DFT results

When Ca4Cr6WO16 [C2] is calculated with PBE+U, the volume is 16.9 Å³ per atom.